Calculated properties

With DFT (r2SCAN), we obtain for W substituted on the Co sublattice at the Si-terminated CoSi$_{2}$(111) ‖ Ru(0001) coincidence interface (most open Co site substituted, 1 solute/0.86 nm², supercell of 7:13 surface cells, relative rotation 5.2°, strain in Ru 2% and 2%) (remark: not checked against measurements; an idealized interface, with no sites tried inside the Ru) a segregation energy from its most stable form, off the lattice sites beside an empty Co site, in bulk CoSi2 (negative if bound) of -1.93 eV.
Calculations on Mg_Co at the Si-terminated CoSi$_{2}$(111)/Ta-terminated WC-type TaN(0001) coincidence interface (solute on an Co site 1.5 Å from the interface, one per 0.86 nm², 7:12 cell match, 10.9° rotation, TaN strain -2.2% and -2.2%) with DFT (r2SCAN) (remark: not checked against measurements; an idealized interface, with no sites tried inside the TaN) yield a segregation energy from its most stable form, off the lattice sites beside an empty Co site, in bulk CoSi2 (negative if bound) of -1.47 eV.